Computed values

FeCoB [Cm]; PBE; mean distance from the Co site to its 15 nearest neighbours 2.474 Å